Task: estimate the PET-OMAD-S (machine-learned potential) result for ordered MgPt2Al0.5Ga1.5 (No. 42).
Answer: volume 17 Å³/atom

Task: estimate the HSE06 result for PbSnLa4Ge4 (No. 83).
Answer: computed band gap 0.0 eV

Task: estimate the rVV10 result for SbS (No. 164) ((0001) in-plane biaxial strain of +1%).
Answer: volume 27 Å³/atom

Task: estimate the DD-RSH-CAM result for COSe (No. 160).
Answer: computed band gap 7.1 eV